Simulation summary

Calculations on an O atom (bonded to 1 Zr at 2.02 Å and 3 Ti at 2.07 to 2.12 Å; 2.9 Å from the defect's centre; 1.1 Å outside the electrode's outer plane that the polarization points towards) at Cl on O's site (1.6 Å into the orthorhombic Hf0.5Zr0.5O2 from the electrode's outer plane that the polarization points towards) in a stack of orthorhombic Hf0.5Zr0.5O2 between TiN(111) electrodes with PBEsol ΔSCF on r2SCAN geometries (remark: atoms' shifts narrowly missed their lab check; one small model of the interface; includes a wider rearrangement of the stack; atoms move off their sites; the stack's own moments are left out; the oxide's binding energies are probably too high) yield an O 1s BE (vs. EF, calibrated to one measured line) of 531.36 eV.
With optB88-vdW on rev-vdW-DF2 geometries, we obtain for an ordered monolayer of the thiol C8H18S (R-SH → RS* + ½ H2, R = octyl) on pristine Ru(10-10) (remark: not checked against measurements; a small difference, which magnifies errors) an incremental reaction energy per added molecule (3.49 → 4.36 nm⁻², negative if exothermic) of -3.3 eV.
With BEEF-vdW on rev-vdW-DF2 geometries, we obtain for an ordered monolayer of the amine C18H39N (R-NH2 → RNH2*, R = octadecyl) on pristine Ta(110) (packing density 3.72 molecules/nm², 2 per supercell) (remark: not checked against measurements) a monolayer formation energy per molecule from the uncoated substrate and the vapor (negative values favorable) of -1.91 eV and a surface work function prior to functionalisation of 5.01 eV.
With ωB97M-V/SMD//B3LYP-D4, we obtain for the second intermediate in the aqueous cleavage of the Ti-N bond of Ti(OOH)(OH)2-NHTi(OH)3 (a cluster model of titanium nitride in peroxide) by H2O2 (keeping its O-O bond) (3 further explicit waters, etchant at 1 mol/L, a path on which the metal first binds the new group; at this point: with the bond whole and a new group other than water on the metal) a Wiberg bond index of the Ti–N bond to the leaving group of 0.41, a partial charge on the central Ti from IAO population analysis of 1.43 e and an IAO charge on the leaving N of -0.91 e.